Calculated properties

| Compound | Symmetry | System | Theory | Remark | Defect–dislocation binding energy for q = +1, positive for attraction [eV] |
|---|---|---|---|---|---|
| SiC | F-43m | interstitial F at the Si core of the 90° Shockley partial, Burgers vector 1/6⟨112⟩, line along ⟨110⟩, glide plane (111), core structure: glide set, with the double-period reconstruction, one defect per 12.3 Å of line | dielectric-dependent r2SCAN hybrid on r2SCAN geometries | the same calculation in r2SCAN missed its lab check in Si | 4.29 |